Simulation summary

formula	system	method	remark	quadrupole coupling C_Q of ²H [MHz]	field-gradient asymmetry η
a-InGaZnO$_4$ (low density, 5.24 g/cc)	H atom (of a hydroxyl; nearest O at 0.975 and 2.36 Å; its O has Zn at 2.20 Å (which has 4 O), In at 2.21 Å (5 O), In at 2.26 Å (5 O)) at interstitial H (charge +1; as a hydroxyl; nearest metals Zn at 2.6 Å, In at 2.6 Å, In at 2.7 Å, Zn at 2.9 Å and Zn at 3.1 Å)	r2SCAN	such values missed their lab check, which had only other elements; a learned potential made the glass	0.274	0.04